Relaxed structures from a DFT study of N on Ge's site next to a vacancy of Ge in Ge (Fd-3m)

They can include metastable forms and reference structures, such as a clean host or a free molecule. Learned potentials proposed many of the starting structures, and made any amorphous part.

A periodic cell (Ge254N, charge -1, net moment 2 μB), relaxed in r2SCAN:
255
Lattice="-11.3521 11.3521 11.3521 11.3521 -11.3521 11.3521 11.3521 11.3521 -11.3521" pbc="T T T"
Ge 11.341 11.357 -8.515
Ge 12.769 7.095 -7.089
Ge 9.919 9.937 -7.095
Ge 8.515 5.682 -5.67
Ge 14.19 5.673 -5.667
Ge 11.345 8.513 -5.67
Ge 8.469 11.366 -5.716
Ge 7.091 9.937 -4.27
Ge 9.907 12.766 -4.28
Ge 7.013 15.589 -4.343
Ge 12.782 4.246 -4.242
Ge 7.124 4.258 -4.23
Ge 18.443 4.256 -4.243
Ge 9.94 7.087 -4.241
Ge 15.613 7.071 -4.232
Ge 12.77 9.904 -4.23
Ge 8.466 14.192 -2.887
Ge 5.669 17.018 -2.857
Ge 2.837 2.841 -2.838
Ge 8.562 2.839 -2.791
Ge 14.195 2.833 -2.805
Ge 19.848 2.828 -2.82
Ge 17.014 5.636 -2.793
Ge 5.679 5.69 -2.847
Ge 11.366 5.661 -2.816
Ge 8.512 8.515 -2.842
Ge 14.188 8.465 -2.791
Ge 11.338 11.348 -2.847
Ge 5.675 11.353 -2.843
Ge 1.415 1.425 -1.415
Ge 7.1 1.416 -1.419
Ge 18.414 1.417 -1.386
Ge 4.258 4.266 -1.425
Ge 7.107 7.089 -1.418
Ge 4.259 9.933 -1.425
Ge 9.939 9.921 -1.417
Ge 1.422 12.772 -1.424
Ge 7.094 12.769 -1.425
Ge 4.255 15.605 -1.424
Ge 1.421 18.451 -1.409
Ge 12.873 1.375 -1.333
Ge 10.019 4.237 -1.338
Ge 15.652 4.154 -1.333
Ge 12.791 7.008 -1.338
Ge 8.518 0 0.001
Ge 5.678 2.839 -0.003
Ge 2.833 5.691 -0.016
Ge 8.532 5.666 0.007
Ge 5.679 8.51 -0.002
Ge 11.362 8.495 0.007
Ge 2.836 11.349 -0.002
Ge 8.518 11.348 -0.002
Ge 0.002 14.186 0.002
Ge 5.679 14.192 -0.002
Ge 2.842 17.025 0.002
Ge 0.002 19.867 0.005
Ge 11.478 2.803 0.115
Ge 14.225 5.549 0.115
Ge 14.468 0.164 0.163
Ge 16.864 2.559 0.164
Ge 1.415 -1.416 1.426
Ge 7.1 -1.419 1.417
Ge 18.414 -1.386 1.417
Ge 12.873 -1.333 1.375
Ge 4.256 1.417 1.418
Ge 9.938 1.419 1.419
Ge 21.263 1.415 1.415
Ge 18.36 4.154 1.375
Ge 1.414 4.264 1.411
Ge 7.099 4.253 1.42
Ge 4.254 7.096 1.417
Ge 9.95 7.078 1.428
Ge 15.609 7.089 1.419
Ge 1.409 9.926 1.417
Ge 7.1 9.928 1.419
Ge -1.42 12.768 1.421
Ge 4.258 12.77 1.42
Ge 1.418 15.609 1.421
Ge 12.922 4.106 1.746
Ge 16.864 0.163 2.56
Ge 2.837 -2.838 2.842
Ge 8.562 -2.791 2.84
Ge 14.195 -2.805 2.833
Ge 19.848 -2.82 2.829
Ge 5.678 -0.004 2.84
Ge 11.478 0.115 2.803
Ge 2.833 2.837 2.838
Ge 8.524 2.843 2.843
Ge 19.833 2.833 2.833
Ge 16.912 5.549 2.803
Ge -0.01 5.673 2.838
Ge 5.674 5.673 2.834
Ge 2.834 8.514 2.838
Ge 8.522 8.505 2.841
Ge 14.185 8.504 2.843
Ge -0.016 11.336 2.842
Ge 5.678 11.349 2.841
Ge -2.839 14.19 2.842
Ge 2.838 14.189 2.843
Ge -0.004 17.031 2.84
Ge 11.363 5.664 2.874
N 13.881 3.147 3.147
Ge 12.922 1.746 4.106
Ge 15.282 4.106 4.106
Ge 12.782 -4.242 4.246
Ge 10.019 -1.338 4.237
Ge 15.652 -1.333 4.155
Ge 18.361 1.375 4.155
Ge -1.435 4.246 4.246
Ge 7.124 -4.23 4.258
Ge 18.443 -4.243 4.257
Ge 4.258 -1.426 4.266
Ge 1.414 1.411 4.264
Ge 7.099 1.42 4.254
Ge 4.255 4.257 4.257
Ge 9.912 4.281 4.281
Ge 1.413 7.095 4.258
Ge 7.084 7.099 4.255
Ge 12.747 7.115 4.281
Ge -1.447 9.904 4.258
Ge 4.25 9.936 4.261
Ge 9.929 9.943 4.255
Ge -4.251 12.769 4.266
Ge 1.412 12.763 4.261
Ge 7.091 12.777 4.261
Ge -1.419 15.61 4.263
Ge 4.264 15.616 4.262
Ge 14.225 0.115 5.55
Ge 16.912 2.803 5.55
Ge 17.014 -2.794 5.636
Ge 8.515 -5.671 5.682
Ge 14.19 -5.667 5.673
Ge 5.679 -2.847 5.69
Ge 11.366 -2.816 5.661
Ge 2.833 -0.016 5.692
Ge 8.532 0.007 5.666
Ge -0.01 2.837 5.673
Ge 5.674 2.833 5.673
Ge 11.363 2.874 5.664
Ge -2.861 5.661 5.661
Ge 2.836 5.679 5.679
Ge 8.491 5.689 5.689
Ge 14.154 5.664 5.664
Ge -0.006 8.513 5.682
Ge 5.671 8.515 5.674
Ge 11.339 8.536 5.689
Ge -2.83 11.348 5.69
Ge 2.838 11.357 5.686
Ge 8.513 11.357 5.674
Ge -5.66 14.194 5.692
Ge 0.003 14.19 5.685
Ge 5.671 14.189 5.686
Ge 12.791 -1.338 7.009
Ge 12.769 -7.089 7.095
Ge 9.94 -4.241 7.087
Ge 15.613 -4.232 7.072
Ge 7.107 -1.418 7.089
Ge 4.254 1.416 7.096
Ge 9.95 1.428 7.078
Ge 15.609 1.419 7.089
Ge 1.413 4.258 7.095
Ge 7.084 4.255 7.099
Ge 12.747 4.281 7.116
Ge -1.435 7.087 7.087
Ge 4.254 7.103 7.103
Ge 9.927 7.101 7.101
Ge 15.599 7.078 7.078
Ge -4.259 9.921 7.089
Ge 1.419 9.937 7.109
Ge 7.098 9.93 7.086
Ge -7.093 12.773 7.096
Ge -1.396 12.766 7.12
Ge 4.26 12.767 7.117
Ge 9.924 12.774 7.103
Ge 11.345 -5.671 8.513
Ge 8.512 -2.842 8.516
Ge 14.188 -2.791 8.465
Ge 5.679 -0.002 8.51
Ge 11.362 0.007 8.495
Ge 2.834 2.838 8.514
Ge 8.522 2.841 8.506
Ge 14.185 2.843 8.504
Ge -0.006 5.682 8.513
Ge 5.671 5.674 8.515
Ge 11.339 5.689 8.536
Ge -2.834 8.515 8.516
Ge 2.847 8.532 8.532
Ge 8.513 8.515 8.515
Ge 14.186 8.505 8.506
Ge -5.674 11.348 8.51
Ge 5.694 11.334 8.515
Ge 0.039 11.366 8.559
Ge 9.919 -7.096 9.937
Ge 7.091 -4.27 9.937
Ge 12.77 -4.23 9.904
Ge 4.259 -1.425 9.934
Ge 9.939 -1.418 9.921
Ge 1.409 1.417 9.927
Ge 7.1 1.418 9.928
Ge -1.447 4.258 9.904
Ge 4.25 4.26 9.937
Ge 9.929 4.255 9.943
Ge -4.259 7.089 9.921
Ge 1.419 7.109 9.937
Ge 7.098 7.086 9.93
Ge -7.095 9.928 9.928
Ge -1.406 9.937 9.937
Ge 9.941 9.93 9.93
Ge 4.258 9.966 9.966
Ge 11.338 -2.847 11.348
Ge 2.836 -0.002 11.349
Ge 8.518 -0.003 11.349
Ge -0.016 2.842 11.336
Ge 5.678 2.84 11.35
Ge -2.83 5.69 11.348
Ge -5.674 8.51 11.349
Ge 5.694 8.515 11.334
Ge -8.517 11.349 11.35
Ge 8.513 11.334 11.334
Ge 11.341 -8.515 11.357
Ge 8.469 -5.716 11.366
Ge 5.675 -2.843 11.353
Ge 2.838 5.686 11.357
Ge 8.513 5.674 11.357
Ge 0.039 8.559 11.366
Ge 9.907 -4.281 12.767
Ge 1.422 -1.424 12.772
Ge 7.094 -1.425 12.769
Ge -1.42 1.421 12.769
Ge 4.258 1.42 12.77
Ge -4.251 4.266 12.77
Ge 1.412 4.261 12.763
Ge 7.091 4.26 12.778
Ge -7.093 7.096 12.773
Ge -1.396 7.12 12.767
Ge 4.26 7.116 12.768
Ge 9.924 7.103 12.774
Ge 8.466 -2.887 14.192
Ge 0.002 0.002 14.186
Ge 5.679 -0.002 14.192
Ge -2.839 2.841 14.19
Ge 2.838 2.842 14.19
Ge -5.66 5.691 14.194
Ge 0.003 5.685 14.19
Ge 5.671 5.686 14.19
Ge 7.013 -4.344 15.589
Ge 4.255 -1.424 15.606
Ge 1.418 1.421 15.609
Ge -1.419 4.263 15.61
Ge 4.264 4.261 15.616
Ge 5.669 -2.857 17.018
Ge 2.842 0.002 17.025
Ge -0.004 2.84 17.031
Ge 1.421 -1.409 18.451
Ge 0.002 0.005 19.867
